Simulation summary

Within r2SCAN on HSE06 geometries, Sb(N) in wurtzite GaN (P63mc, No. 186) (charge +1, spin 1/2, about C1 symmetry, nucleus: Ga with 3 N at 1.93 Å and 1 Sb at 2.40 Å, 2.4 Å from the atom with the most spin) (remark: the isotropic part lacks core polarization; in a test radical the isotropic part was over 25% off the all-electron value) is found to have an isotropic hyperfine parameter a(⁶⁹Ga) of -40.7 MHz and a Ga-69 dipolar hyperfine constant A_dip (A∥ = A_iso + 2A_dip) of -2.61 MHz.